{"compound": "SrBa3F4I4", "system": "sheet", "method": "DFT (PBEsol)", "remark": "doubtful", "electron affinity [eV]": 2.7}